Crystal; Symmetry; Method; Result
Au2Ba3In7; R-3m, No. 166; DFT (r2SCAN); "first-neighbor distance r(Au–In) 2.85 Å; first-neighbor distance r(In–In) 3.10 Å; first-neighbor distance r(Ba–Au) 3.68 Å; first-neighbor distance r(Ba–In) 3.72 Å"
Cl6Li2Nb; Pnnm, No. 58; r2SCAN shifted to the HSE06 gap; "refractive index along the a axis at 589 nm 1.90; n_b(589 nm) 1.94; n_c(589 nm) 1.91"
NdS3Y; Pnma, No. 62; DFT (r2SCAN); "a-axis hole mass m_h,a 0.79 m₀; b-axis hole effective mass 1.0 m₀; m_h* along c 1.2 m₀"
Cs2F5HfKO; I4mm, No. 107; DFT (r2SCAN); "V_zz(O) -4.31 ×10²¹ V/m²; quadrupole asymmetry parameter for oxygen 0.00; magnitude of the O quadrupole coupling constant 2.67 MHz; highest-frequency O NQR line 0.801 MHz"